Calculated properties

- Y₂NF₃ [P4₂/mcm]: hybrid DFT (HSE06) theoretical smallest direct band-gap energy E_g,dir 4.01 eV